r²SCAN+SOC gives Cs4CaF5 (space group I4/m) a formation energy of -2.98 eV/atom. rVV10 gives substitutional selenium on the sulfur site (next to 2 Hf and 1 Zr) in HfZr2S3Te3 (space group P1) (1 in 12) a density of states within about 0.4 eV of the Fermi level of 0.226 states/eV per atom.